Calculated properties

At the r2SCAN meta-GGA level, Ba2ZnSbO6 [Fm-3m] shows a total magnetic moment per atom of 0.10 μ_B/atom.